Relaxed structures from a DFT study of the etch step (*NH)SiF(CH3)2 + HF(g) + NH3(g) → *NH2 + NH3(g) + SiF2(CH3)2(g) (HF breaking the last Si-N back bond, with NH3 as the proton's relay) on α-cristobalite SiO2(101) with 4.9 single silanols per nm²

They can include metastable forms, forms that only their symmetry keeps from distorting, and reference structures, such as a clean host or a free molecule. Many lattices were held, and may come from another functional. Learned potentials proposed many of the starting structures, and made any amorphous part.

A slab (2 C, 2 F, 26 H, 2 N, 63 O and 33 Si atoms), relaxed in r2SCAN+rVV10 with the first 40 atoms held:
128
Lattice="12.8567 0 0 -2.0524 12.6918 0 0 0 25" pbc="T T F"
H 7.08 2.814 6
H 3.353 5.987 6
H -0.375 9.16 6
H 8.755 12.333 6
H 1.73 0.184 6.474
H 10.859 3.357 6.474
H 7.132 6.53 6.474
H 3.405 9.703 6.474
O 5.86 1.102 7.332
O 2.133 4.275 7.332
O 11.262 7.448 7.332
O 7.535 10.621 7.332
Si 6.589 2.542 7.355
Si 2.862 5.715 7.355
Si -0.866 8.888 7.355
Si 8.264 12.061 7.355
Si 2.254 0.295 7.843
O 9.267 0.518 7.774
Si 11.383 3.467 7.843
O 5.539 3.691 7.774
Si 7.656 6.64 7.843
O 1.812 6.864 7.774
Si 3.929 9.813 7.843
O 10.941 10.037 7.774
O 0 2.816 7.898
O 9.129 5.989 7.898
O 5.402 9.162 7.898
O 1.675 12.335 7.898
Si 5.232 0.017 8.345
O 2.383 1.84 8.29
Si 1.505 3.19 8.345
O 11.512 5.013 8.29
Si 10.634 6.363 8.345
O 7.785 8.186 8.29
Si 6.907 9.536 8.345
O 4.058 11.358 8.29
O 7.806 2.577 8.414
O 4.078 5.75 8.414
O 0.351 8.923 8.414
O 9.481 12.096 8.414
Si 10.774 11.233 8.847
Si 9.106 1.724 8.851
O 10.413 2.671 8.867
Si 5.372 4.891 8.851
O 6.68 5.84 8.867
Si 1.654 8.069 8.858
O 2.956 9.024 8.862
O -0.776 12.188 8.869
O 5.297 0.643 9.83
O 1.508 3.814 9.835
O 10.696 6.982 9.832
O 6.947 10.174 9.824
O 5.112 4.311 10.335
O 10.513 10.624 10.318
O 8.919 1.185 10.37
O 1.488 7.541 10.374
O 9.233 5.279 11.186
O 5.53 8.48 11.247
O 1.78 11.65 11.201
Si 4.63 0.366 11.268
O 0.112 2.148 11.305
Si 0.885 3.581 11.305
Si 10.03 6.69 11.27
Si 6.313 9.899 11.276
O 3.601 1.566 11.592
O 8.991 7.891 11.585
O 5.31 11.115 11.629
O -0.12 4.777 11.681
Si 11.051 10.79 11.832
Si 9.387 1.389 11.901
Si 5.651 4.478 11.853
Si 1.954 7.733 11.917
O -0.318 10.187 11.945
O 7.128 3.845 11.954
O 10.854 0.757 12.163
O 3.433 7.129 12.151
O -1.694 12.358 12.208
Si 8.626 4.314 12.345
O 5.779 6.037 12.26
Si 1.181 10.645 12.327
O 5.78 0.366 12.412
Si 12.425 1.058 12.365
O 9.488 2.931 12.385
O 2.076 3.562 12.397
O 11.151 6.691 12.43
Si 4.992 7.442 12.381
O 2.059 9.292 12.364
O 7.485 9.908 12.39
Si 8.778 8.998 12.744
Si 3.38 2.676 12.751
O 4.656 3.669 12.845
Si -0.34 5.905 12.845
O 0.903 6.943 12.838
O 10.059 9.991 12.832
Si 5.064 12.216 12.79
O 8.35 0.596 12.871
O 8.665 5.116 13.744
O 1.2 11.478 13.726
O 5.26 8.113 13.846
O -0.235 1.609 13.895
H 3.191 0.944 14.134
O 8.425 8.25 14.147
H 0.649 1.893 14.167
O 3.071 1.907 14.155
H 8.665 7.311 14.195
H 6.181 8.073 14.15
H 5.068 10.395 14.194
O -0.414 5.277 14.312
N 4.888 11.397 14.271
H 9.276 4.78 14.465
H 1.698 11.171 14.497
H 11.629 4.897 14.708
H 9.474 1.42 14.77
H 11.13 1.565 14.921
H 5.821 1.491 15
N 10.221 1.795 15.354
H 10.199 2.957 15.411
F 10.289 4.227 15.432
Si 4.306 11.905 15.794
C 6.313 1.059 15.878
H 7.312 1.499 15.946
F 2.759 11.411 15.948
H 10.165 1.375 16.275
H 5.751 1.387 16.757
H 5.089 9.965 17.066
C 5.2 11.05 17.166
H 6.271 11.271 17.151
H 4.804 11.334 18.144

A slab (2 C, 2 F, 26 H, 2 N, 63 O and 33 Si atoms), relaxed in r2SCAN+rVV10 with the first 40 atoms held:
128
Lattice="12.8567 0 0 -2.0524 12.6918 0 0 0 25" pbc="T T F"
H 7.08 2.814 6
H 3.353 5.987 6
H -0.375 9.16 6
H 8.755 12.333 6
H 1.73 0.184 6.474
H 10.859 3.357 6.474
H 7.132 6.53 6.474
H 3.405 9.703 6.474
O 5.86 1.102 7.332
O 2.133 4.275 7.332
O 11.262 7.448 7.332
O 7.535 10.621 7.332
Si 6.589 2.542 7.355
Si 2.862 5.715 7.355
Si -0.866 8.888 7.355
Si 8.264 12.061 7.355
Si 2.254 0.295 7.843
O 9.267 0.518 7.774
Si 11.383 3.467 7.843
O 5.539 3.691 7.774
Si 7.656 6.64 7.843
O 1.812 6.864 7.774
Si 3.929 9.813 7.843
O 10.941 10.037 7.774
O 0 2.816 7.898
O 9.129 5.989 7.898
O 5.402 9.162 7.898
O 1.675 12.335 7.898
Si 5.232 0.017 8.345
O 2.383 1.84 8.29
Si 1.505 3.19 8.345
O 11.512 5.013 8.29
Si 10.634 6.363 8.345
O 7.785 8.186 8.29
Si 6.907 9.536 8.345
O 4.058 11.358 8.29
O 7.806 2.577 8.414
O 4.078 5.75 8.414
O 0.351 8.923 8.414
O 9.481 12.096 8.414
Si 9.11 1.721 8.844
Si 10.777 11.237 8.841
O 10.409 2.678 8.866
Si 5.377 4.892 8.859
O 6.682 5.846 8.864
Si 1.649 8.064 8.856
O 2.953 9.022 8.866
O -0.773 12.19 8.868
O 5.244 0.652 9.828
O 1.552 3.852 9.814
O 10.676 6.988 9.83
O 6.898 10.176 9.831
O 8.965 1.112 10.338
O 1.448 7.487 10.348
O 10.533 10.647 10.32
O 5.199 4.318 10.361
O 0.177 2.161 11.241
Si 4.689 0.423 11.322
Si 0.926 3.597 11.27
O 9.268 5.369 11.341
Si 10.071 6.771 11.306
Si 6.361 9.933 11.333
O 5.636 8.498 11.405
O 1.946 11.661 11.417
O -0.118 4.766 11.638
O 9.09 8.004 11.64
O 3.629 1.581 11.699
Si 9.521 1.357 11.834
O -0.225 10.168 11.827
Si -1.684 10.84 11.79
O 5.328 11.108 11.76
Si 5.732 4.507 11.884
Si 2.02 7.652 11.859
O 3.495 7.017 11.958
O 10.987 0.72 12.102
O 7.201 3.851 12.056
O 9.618 2.918 12.191
O -1.518 12.406 12.155
Si 12.548 1.075 12.336
O 5.856 6.054 12.304
O 2.135 9.205 12.286
O 5.937 0.554 12.351
O 2.102 3.623 12.378
Si 8.727 4.26 12.393
O 11.263 6.801 12.396
Si 4.99 7.42 12.441
O 7.609 10.037 12.36
Si 1.25 10.55 12.375
O 8.537 0.553 12.848
Si 3.404 2.76 12.792
Si -0.299 5.913 12.774
O 1.012 6.851 12.842
Si 8.89 9.125 12.781
Si 5.133 12.319 12.811
O 4.71 3.706 12.86
O 10.171 10.137 12.854
O -0.1 1.65 13.848
O 8.821 4.774 13.922
O 4.93 7.98 13.941
O 1.051 11.094 13.882
H 7.705 12.272 14.14
H 0.821 1.685 14.152
O 2.994 2.144 14.242
H 9.659 5.135 14.236
O -0.658 5.239 14.21
O 8.682 8.491 14.241
H -0.201 4.427 14.449
H 5.591 8.565 14.363
H 9.02 11.3 14.427
H 1.768 11.499 14.381
N 4.823 11.795 14.396
H 6.484 2.265 14.468
H 3.571 1.496 14.67
H 7.858 8.76 14.708
H 5.228 10.899 14.686
N 8.136 11.634 14.819
H 7.437 10.77 15
F 6.58 9.714 15.164
F 4.619 0.143 15.455
C 6.754 1.872 15.453
Si 6.256 0.102 15.636
H 7.834 2.008 15.566
H 8.329 12.139 15.678
H 6.26 2.501 16.201
H 4.167 10.99 17.3
C 4.51 12.028 17.286
H 5.577 12.021 17.527
H 3.991 12.573 18.079

A slab (2 C, 2 F, 26 H, 2 N, 63 O and 33 Si atoms), relaxed in r2SCAN+rVV10 with the first 40 atoms held:
128
Lattice="12.8567 0 0 -2.0524 12.6918 0 0 0 25" pbc="T T F"
H 7.08 2.814 6
H 3.353 5.987 6
H -0.375 9.16 6
H 8.755 12.333 6
H 1.73 0.184 6.474
H 10.859 3.357 6.474
H 7.132 6.53 6.474
H 3.405 9.703 6.474
O 5.86 1.102 7.332
O 2.133 4.275 7.332
O 11.262 7.448 7.332
O 7.535 10.621 7.332
Si 6.589 2.542 7.355
Si 2.862 5.715 7.355
Si -0.866 8.888 7.355
Si 8.264 12.061 7.355
Si 2.254 0.295 7.843
O 9.267 0.518 7.774
Si 11.383 3.467 7.843
O 5.539 3.691 7.774
Si 7.656 6.64 7.843
O 1.812 6.864 7.774
Si 3.929 9.813 7.843
O 10.941 10.037 7.774
O 0 2.816 7.898
O 9.129 5.989 7.898
O 5.402 9.162 7.898
O 1.675 12.335 7.898
Si 5.232 0.017 8.345
O 2.383 1.84 8.29
Si 1.505 3.19 8.345
O 11.512 5.013 8.29
Si 10.634 6.363 8.345
O 7.785 8.186 8.29
Si 6.907 9.536 8.345
O 4.058 11.358 8.29
O 7.806 2.577 8.414
O 4.078 5.75 8.414
O 0.351 8.923 8.414
O 9.481 12.096 8.414
Si 9.108 1.72 8.85
Si 10.774 11.236 8.843
O 10.41 2.677 8.865
Si 5.38 4.892 8.856
O 6.681 5.849 8.865
Si 1.652 8.065 8.855
O 2.954 9.023 8.866
O -0.774 12.187 8.87
O 5.223 0.639 9.834
O 1.535 3.841 9.82
O 10.677 7.01 9.82
O 6.917 10.189 9.824
O 8.945 1.138 10.349
O 10.51 10.634 10.315
O 5.21 4.316 10.359
O 1.478 7.485 10.354
O 9.263 5.303 11.218
Si 4.668 0.436 11.334
O 0.197 2.127 11.271
Si 0.913 3.58 11.28
Si 10.024 6.73 11.261
O 5.548 8.506 11.274
Si 6.308 9.934 11.294
O 1.874 11.698 11.449
O -0.145 4.747 11.637
O 8.981 7.911 11.612
O 3.634 1.627 11.692
O 5.285 11.111 11.705
O -0.269 10.143 11.842
Si -1.74 10.79 11.804
Si 9.481 1.341 11.864
Si 5.725 4.524 11.884
Si 1.983 7.679 11.883
O 10.959 0.723 12.079
O 7.196 3.896 12.109
O 3.463 7.066 12.09
O -1.591 12.349 12.201
O 9.59 2.902 12.257
O 5.856 6.088 12.259
O 2.092 9.233 12.297
O 5.919 0.547 12.354
Si 12.515 1.046 12.352
O 2.09 3.649 12.385
Si 8.742 4.271 12.363
O 11.189 6.765 12.382
Si 4.999 7.453 12.384
O 7.52 9.971 12.374
Si 1.191 10.573 12.4
Si 8.805 9.059 12.737
O 8.488 0.533 12.847
Si 3.397 2.789 12.8
Si -0.349 5.906 12.755
O 0.945 6.867 12.827
O 10.117 10.008 12.817
Si 5.104 12.288 12.809
O 4.69 3.76 12.864
O 8.958 4.96 13.825
O -0.139 1.629 13.864
O 5.168 8.109 13.864
O 0.986 11.076 13.914
H 8.212 11.923 14.106
H 0.78 1.674 14.173
O 2.996 2.171 14.246
H 9.859 4.91 14.177
O -0.727 5.249 14.198
H 6.065 8.118 14.226
O 8.454 8.397 14.184
N 4.763 11.655 14.343
H 8.824 7.528 14.377
H 1.636 11.629 14.37
H -0.164 4.549 14.542
H 4.896 10.658 14.477
H 3.599 1.546 14.677
H 6.74 2.079 14.733
H 11.351 0.08 14.981
N 8.664 11.977 15.015
H 9.23 11.142 15.124
F 4.604 0.171 15.258
C 6.876 1.589 15.704
Si 4.149 12.566 15.667
H 7.939 1.58 15.948
H 7.619 12.096 16.066
H 6.353 2.194 16.45
F 6.885 12.178 16.757
H 3.354 10.696 17.015
C 3.981 11.573 17.205
H 4.954 11.25 17.572
H 3.492 12.163 17.985

A slab (2 C, 2 F, 26 H, 2 N, 63 O and 33 Si atoms), relaxed in r2SCAN+rVV10 with the first 40 atoms held:
128
Lattice="12.8567 0 0 -2.0524 12.6918 0 0 0 25" pbc="T T F"
H 7.08 2.814 6
H 3.353 5.987 6
H -0.375 9.16 6
H 8.755 12.333 6
H 1.73 0.184 6.474
H 10.859 3.357 6.474
H 7.132 6.53 6.474
H 3.405 9.703 6.474
O 5.86 1.102 7.332
O 2.133 4.275 7.332
O 11.262 7.448 7.332
O 7.535 10.621 7.332
Si 6.589 2.542 7.355
Si 2.862 5.715 7.355
Si -0.866 8.888 7.355
Si 8.264 12.061 7.355
Si 2.254 0.295 7.843
O 9.267 0.518 7.774
Si 11.383 3.467 7.843
O 5.539 3.691 7.774
Si 7.656 6.64 7.843
O 1.812 6.864 7.774
Si 3.929 9.813 7.843
O 10.941 10.037 7.774
O 0 2.816 7.898
O 9.129 5.989 7.898
O 5.402 9.162 7.898
O 1.675 12.335 7.898
Si 5.232 0.017 8.345
O 2.383 1.84 8.29
Si 1.505 3.19 8.345
O 11.512 5.013 8.29
Si 10.634 6.363 8.345
O 7.785 8.186 8.29
Si 6.907 9.536 8.345
O 4.058 11.358 8.29
O 7.806 2.577 8.414
O 4.078 5.75 8.414
O 0.351 8.923 8.414
O 9.481 12.096 8.414
Si 9.109 1.721 8.849
Si 10.774 11.236 8.843
O 10.41 2.677 8.866
Si 5.38 4.892 8.856
O 6.682 5.849 8.865
Si 1.652 8.065 8.855
O 2.953 9.023 8.866
O -0.774 12.188 8.87
O 5.222 0.637 9.834
O 1.537 3.843 9.819
O 10.677 7.01 9.819
O 6.915 10.188 9.825
O 8.943 1.141 10.349
O 10.51 10.636 10.316
O 5.211 4.315 10.359
O 1.475 7.484 10.353
O 9.26 5.305 11.218
Si 4.667 0.435 11.335
O 0.196 2.127 11.264
Si 0.913 3.58 11.278
Si 10.022 6.732 11.259
O 5.542 8.508 11.275
Si 6.304 9.934 11.294
O 1.874 11.696 11.455
O -0.148 4.745 11.634
O 8.979 7.914 11.607
O 3.633 1.626 11.693
O 5.285 11.113 11.708
Si -1.743 10.791 11.807
Si 9.479 1.344 11.864
Si 5.723 4.524 11.886
Si 1.979 7.676 11.884
O -0.272 10.144 11.851
O 10.957 0.727 12.077
O 7.195 3.898 12.115
O 3.458 7.061 12.091
O -1.594 12.35 12.207
Si 12.514 1.05 12.349
O 9.589 2.905 12.259
O 5.852 6.089 12.26
O 2.09 9.229 12.298
O 5.917 0.549 12.355
O 2.086 3.648 12.385
Si 8.741 4.274 12.365
O 11.185 6.766 12.382
Si 4.994 7.452 12.384
O 7.515 9.97 12.376
Si 1.191 10.57 12.404
Si 8.802 9.058 12.737
O 8.487 0.537 12.848
Si 3.394 2.789 12.8
Si -0.355 5.903 12.752
O 0.94 6.864 12.828
O 10.111 10.011 12.818
Si 5.104 12.291 12.81
O 4.688 3.759 12.865
O 8.96 4.965 13.826
O -0.141 1.642 13.857
O 5.161 8.107 13.865
O 0.993 11.069 13.921
H 8.2 11.95 14.11
H 0.777 1.679 14.169
O 2.993 2.17 14.245
H 9.863 4.919 14.174
O -0.733 5.239 14.192
H 6.058 8.119 14.225
O 8.454 8.386 14.179
N 4.762 11.659 14.345
H 8.807 7.506 14.355
H 1.64 11.626 14.374
H -0.19 4.512 14.511
H 4.895 10.662 14.478
H 3.595 1.543 14.675
H 6.723 2.085 14.734
H 11.331 0.121 14.98
N 8.655 12.01 15.017
H 9.234 11.182 15.121
F 4.598 0.171 15.256
C 6.865 1.594 15.704
Si 4.143 12.568 15.667
H 7.929 1.587 15.943
H 7.614 12.116 16.071
H 6.344 2.197 16.454
F 6.879 12.189 16.763
H 3.372 10.681 17.004
C 3.972 11.574 17.204
H 4.947 11.276 17.588
H 3.453 12.153 17.973

A slab (2 C, 2 F, 26 H, 2 N, 63 O and 33 Si atoms), relaxed in r2SCAN+rVV10 with the first 40 atoms held:
128
Lattice="12.8567 0 0 -2.0524 12.6918 0 0 0 25" pbc="T T F"
H 7.08 2.814 6
H 3.353 5.987 6
H -0.375 9.16 6
H 8.755 12.333 6
H 1.73 0.184 6.474
H 10.859 3.357 6.474
H 7.132 6.53 6.474
H 3.405 9.703 6.474
O 5.86 1.102 7.332
O 2.133 4.275 7.332
O 11.262 7.448 7.332
O 7.535 10.621 7.332
Si 6.589 2.542 7.355
Si 2.862 5.715 7.355
Si -0.866 8.888 7.355
Si 8.264 12.061 7.355
Si 2.254 0.295 7.843
O 9.267 0.518 7.774
Si 11.383 3.467 7.843
O 5.539 3.691 7.774
Si 7.656 6.64 7.843
O 1.812 6.864 7.774
Si 3.929 9.813 7.843
O 10.941 10.037 7.774
O 0 2.816 7.898
O 9.129 5.989 7.898
O 5.402 9.162 7.898
O 1.675 12.335 7.898
Si 5.232 0.017 8.345
O 2.383 1.84 8.29
Si 1.505 3.19 8.345
O 11.512 5.013 8.29
Si 10.634 6.363 8.345
O 7.785 8.186 8.29
Si 6.907 9.536 8.345
O 4.058 11.358 8.29
O 7.806 2.577 8.414
O 4.078 5.75 8.414
O 0.351 8.923 8.414
O 9.481 12.096 8.414
Si 9.104 1.723 8.849
O 10.411 2.672 8.868
Si 5.377 4.894 8.855
O 6.684 5.846 8.864
Si 1.647 8.062 8.852
O 2.953 9.017 8.867
Si 10.782 11.239 8.854
O -0.773 12.196 8.868
O 5.24 0.663 9.823
O 1.548 3.826 9.822
O 10.714 6.988 9.822
O 6.895 10.171 9.834
O 1.419 7.463 10.333
O 8.902 1.173 10.359
O 5.18 4.336 10.357
O 10.596 10.686 10.365
Si 4.63 0.416 11.295
O 0.098 2.172 11.262
Si 0.901 3.585 11.27
O 9.24 5.344 11.251
Si 10.054 6.746 11.264
O 5.566 8.474 11.337
Si 6.308 9.904 11.315
O 1.851 11.662 11.308
O 9.061 7.982 11.547
O -0.126 4.784 11.595
O 3.583 1.589 11.66
O 5.284 11.085 11.736
Si 1.975 7.637 11.846
Si 9.421 1.371 11.874
Si 5.693 4.52 11.884
Si -1.74 10.871 11.888
O 7.172 3.884 12.048
O 3.445 6.992 11.963
O 10.887 0.722 12.08
O -0.266 10.26 12.084
O 2.102 9.201 12.22
O 9.543 2.921 12.318
O 5.825 6.067 12.327
O -1.657 12.429 12.321
O 5.85 0.486 12.357
Si 12.43 1.122 12.375
O 2.059 3.588 12.391
Si 8.696 4.302 12.372
O 11.202 6.758 12.401
Si 4.937 7.426 12.419
O 7.535 9.957 12.375
Si 1.288 10.584 12.387
Si 8.83 9.044 12.737
Si 3.386 2.746 12.789
O 4.673 3.715 12.842
Si -0.332 5.893 12.761
O 0.956 6.86 12.84
Si 5.055 12.272 12.816
O 8.434 0.543 12.864
O 10.083 10.083 12.864
O -0.202 1.72 13.875
O 8.944 4.935 13.852
O 4.874 8.055 13.89
O 1.451 11.171 13.891
H -0.359 2.661 14.033
H 8.652 5.844 14.018
O 8.606 8.237 14.116
H 7.697 12.058 14.098
O -0.581 5.114 14.171
H 2.364 11.268 14.199
O 3.196 2.116 14.269
H 2.353 1.681 14.44
H 5.611 8.501 14.37
N 4.756 11.636 14.367
H 11.364 5.156 14.486
H 5.011 10.655 14.486
H 7.846 8.587 14.665
H 9.028 11.243 14.662
H 6.925 2.041 14.823
N 8.066 11.503 14.874
H 7.429 10.606 15.011
H 5.231 1.67 15.178
F 6.654 9.441 15.188
C 6.253 1.571 15.549
H 8.006 12.064 15.721
Si 4.655 12.507 15.86
H 6.328 2.14 16.481
F 6.144 12.538 16.521
H 2.555 11.545 16.712
C 3.595 11.577 17.049
H 3.949 10.546 17.147
H 3.613 12.036 18.041

A slab (2 C, 2 F, 26 H, 2 N, 63 O and 33 Si atoms), relaxed in r2SCAN+rVV10 with the first 40 atoms held:
128
Lattice="12.8567 0 0 -2.0524 12.6918 0 0 0 25" pbc="T T F"
H 7.08 2.814 6
H 3.353 5.987 6
H -0.375 9.16 6
H 8.755 12.333 6
H 1.73 0.184 6.474
H 10.859 3.357 6.474
H 7.132 6.53 6.474
H 3.405 9.703 6.474
O 5.86 1.102 7.332
O 2.133 4.275 7.332
O 11.262 7.448 7.332
O 7.535 10.621 7.332
Si 6.589 2.542 7.355
Si 2.862 5.715 7.355
Si -0.866 8.888 7.355
Si 8.264 12.061 7.355
Si 2.254 0.295 7.843
O 9.267 0.518 7.774
Si 11.383 3.467 7.843
O 5.539 3.691 7.774
Si 7.656 6.64 7.843
O 1.812 6.864 7.774
Si 3.929 9.813 7.843
O 10.941 10.037 7.774
O 0 2.816 7.898
O 9.129 5.989 7.898
O 5.402 9.162 7.898
O 1.675 12.335 7.898
Si 5.232 0.017 8.345
O 2.383 1.84 8.29
Si 1.505 3.19 8.345
O 11.512 5.013 8.29
Si 10.634 6.363 8.345
O 7.785 8.186 8.29
Si 6.907 9.536 8.345
O 4.058 11.358 8.29
O 7.806 2.577 8.414
O 4.078 5.75 8.414
O 0.351 8.923 8.414
O 9.481 12.096 8.414
Si 9.106 1.723 8.846
Si 10.777 11.237 8.846
O 10.411 2.674 8.867
Si 5.376 4.892 8.858
O 6.683 5.844 8.865
Si 1.65 8.067 8.857
O 2.957 9.019 8.865
O -0.774 12.19 8.869
O 5.29 0.658 9.823
O 1.517 3.818 9.832
O 10.716 6.985 9.823
O 6.905 10.161 9.837
O 8.919 1.155 10.349
O 10.535 10.651 10.332
O 5.167 4.33 10.359
O 1.443 7.529 10.365
O 1.853 11.63 11.223
Si 4.649 0.374 11.27
O 0.121 2.169 11.324
Si 0.906 3.59 11.306
O 9.234 5.348 11.255
Si 10.064 6.739 11.269
Si 6.335 9.897 11.323
O 5.613 8.457 11.37
O 3.593 1.546 11.609
O 9.07 7.977 11.553
O -0.105 4.79 11.669
O 5.308 11.078 11.731
Si -1.745 10.841 11.829
Si 9.437 1.368 11.862
Si 5.684 4.487 11.889
Si 1.984 7.696 11.887
O -0.273 10.204 11.929
O 7.171 3.867 12.031
O 3.454 7.055 12.007
O 10.893 0.704 12.096
O -1.625 12.402 12.224
O 9.553 2.919 12.286
O 2.097 9.251 12.338
Si 1.237 10.615 12.333
O 5.823 0.421 12.388
Si 12.441 1.078 12.388
O 2.103 3.583 12.391
Si 8.694 4.289 12.362
O 5.795 6.028 12.353
O 11.207 6.753 12.404
O 7.562 9.968 12.382
Si 4.965 7.421 12.452
Si 8.849 9.041 12.74
O 8.429 0.559 12.845
Si 3.389 2.674 12.758
O 4.685 3.64 12.844
Si -0.314 5.928 12.815
Si 5.074 12.254 12.82
O 0.962 6.913 12.858
O 10.102 10.085 12.859
O 1.221 11.405 13.752
O 12.531 1.609 13.92
O 8.93 4.894 13.853
O 4.949 8.037 13.933
H 8.689 5.814 14.029
O 8.622 8.243 14.124
H 3.209 0.982 14.204
H 0.533 1.909 14.244
O 3.067 1.939 14.173
H 7.593 12.249 14.185
O -0.496 5.284 14.286
H 8.978 11.345 14.297
H 5.68 8.513 14.377
N 4.878 11.636 14.385
H 11.483 4.944 14.489
H 1.838 11.223 14.472
H 5.282 10.713 14.56
H 5.837 1.894 14.698
H 7.906 8.633 14.695
N 8.126 11.617 14.794
H 7.504 10.718 15.018
F 6.741 9.564 15.224
C 6.354 1.561 15.602
H 7.38 1.941 15.553
H 8.385 12.11 15.644
Si 4.279 12.416 15.79
F 2.72 11.978 15.956
H 5.86 2.04 16.453
H 5.279 10.697 17.24
C 5.148 11.781 17.293
H 6.14 12.232 17.394
H 4.588 12.021 18.2

A slab (2 C, 2 F, 26 H, 2 N, 63 O and 33 Si atoms), relaxed in r2SCAN+rVV10 with the first 40 atoms held:
128
Lattice="12.8567 0 0 -2.0524 12.6918 0 0 0 25" pbc="T T F"
H 7.08 2.814 6
H 3.353 5.987 6
H -0.375 9.16 6
H 8.755 12.333 6
H 1.73 0.184 6.474
H 10.859 3.357 6.474
H 7.132 6.53 6.474
H 3.405 9.703 6.474
O 5.86 1.102 7.332
O 2.133 4.275 7.332
O 11.262 7.448 7.332
O 7.535 10.621 7.332
Si 6.589 2.542 7.355
Si 2.862 5.715 7.355
Si -0.866 8.888 7.355
Si 8.264 12.061 7.355
Si 2.254 0.295 7.843
O 9.267 0.518 7.774
Si 11.383 3.467 7.843
O 5.539 3.691 7.774
Si 7.656 6.64 7.843
O 1.812 6.864 7.774
Si 3.929 9.813 7.843
O 10.941 10.037 7.774
O 0 2.816 7.898
O 9.129 5.989 7.898
O 5.402 9.162 7.898
O 1.675 12.335 7.898
Si 5.232 0.017 8.345
O 2.383 1.84 8.29
Si 1.505 3.19 8.345
O 11.512 5.013 8.29
Si 10.634 6.363 8.345
O 7.785 8.186 8.29
Si 6.907 9.536 8.345
O 4.058 11.358 8.29
O 7.806 2.577 8.414
O 4.078 5.75 8.414
O 0.351 8.923 8.414
O 9.481 12.096 8.414
Si 9.108 1.724 8.844
Si 10.776 11.235 8.845
O 10.411 2.676 8.869
Si 5.376 4.893 8.856
O 6.683 5.845 8.865
Si 1.65 8.063 8.855
O 2.953 9.022 8.865
O -0.774 12.189 8.87
O 5.248 0.645 9.833
O 1.528 3.833 9.823
O 10.718 6.994 9.82
O 6.901 10.178 9.83
O 8.936 1.154 10.349
O 1.459 7.48 10.346
O 10.53 10.64 10.325
O 5.186 4.329 10.36
Si 4.684 0.412 11.324
O 0.213 2.149 11.329
Si 0.942 3.597 11.305
O 9.286 5.335 11.258
Si 10.097 6.737 11.277
Si 6.361 9.912 11.326
O 5.639 8.474 11.376
O 1.918 11.66 11.402
O 9.085 7.952 11.591
O 3.642 1.581 11.707
O -0.107 4.762 11.675
Si 9.504 1.36 11.846
O -0.237 10.151 11.846
Si -1.703 10.81 11.805
O 5.331 11.08 11.77
Si 5.738 4.504 11.875
Si 2.027 7.653 11.857
O 7.216 3.86 12.006
O 3.502 7.014 11.972
O 10.967 0.706 12.051
O -1.563 12.369 12.2
O 9.602 2.908 12.283
O 5.871 6.048 12.322
O 2.146 9.211 12.266
O 5.927 0.513 12.364
Si 12.517 1.05 12.373
O 2.151 3.647 12.372
Si 8.738 4.274 12.355
O 11.252 6.759 12.399
Si 4.999 7.416 12.437
O 7.611 9.991 12.355
Si 1.244 10.544 12.371
Si 8.877 9.051 12.747
O 8.53 0.533 12.849
Si 3.426 2.76 12.804
Si -0.28 5.915 12.813
O 1.015 6.873 12.844
Si 5.131 12.291 12.82
O 4.748 3.691 12.866
O 10.154 10.066 12.855
O 12.597 1.561 13.913
O 8.958 4.865 13.855
O 4.965 8.003 13.929
O 1.063 11.082 13.881
H 8.689 5.774 14.04
H 7.718 12.278 14.11
H 0.612 1.815 14.249
O 8.616 8.306 14.155
O 3.026 2.152 14.254
O -0.465 5.288 14.291
H 5.649 8.566 14.347
H 9.06 11.322 14.301
H 1.789 11.472 14.38
N 4.846 11.764 14.409
H 6.52 2.228 14.502
H 11.52 4.93 14.488
H 3.58 1.476 14.665
H 7.876 8.7 14.684
H 5.255 10.87 14.692
N 8.202 11.643 14.757
H 7.53 10.778 14.974
F 6.685 9.683 15.163
F 4.646 0.109 15.472
C 6.784 1.833 15.489
H 7.863 1.965 15.614
H 8.451 12.151 15.6
Si 6.28 0.062 15.659
H 6.282 2.458 16.233
H 4.143 10.954 17.321
C 4.537 11.974 17.3
H 5.608 11.913 17.513
H 4.063 12.54 18.106
